First-principles data

Q: What does rev-vdW-DF2 give for MgGeN₂ (space group P-6m2, #187) (remark: doubtful)?
A: The mean Fermi velocity is 1.790 10⁵ m/s.